Computed values

HSE run on ScTaO4 (C2/c), -3.6% biaxial strain in the (001) plane finished: lowest optical phonon frequency at Γ (imaginary shown as negative) = 130.3 1/cm
GGA-PBEsol run on rhombohedral ZnCd3STe3 (R3m, #160) finished: ΔEf = -0.42 eV per atom
HSE run on tetragonal ZnPd5As (P4/mmm, #123) (remark: without LO-TO splitting) finished: highest phonon wavenumber at q = 0 (without LO–TO splitting) = 242 1/cm
mTASK run on monoclinic NaTlFe2Te4 (C2, #5) finished: calculated min. direct gap = 0.965 eV